First-principles data

O interstitial in low-density amorphous InGaZnO4 (4.75 g/cm³), charge -2, as an oxide ion, with O bonded to Zn at 2.01 Å, In at 2.16 Å, Zn at 2.17 Å, In at 2.26 Å / DFT (r2SCAN) (remark: a learned potential made the glass) / highest harmonic vibrational frequency of the defect atoms (host fixed): 529 cm-1 / Bader partial charge on that oxygen: -1.28 e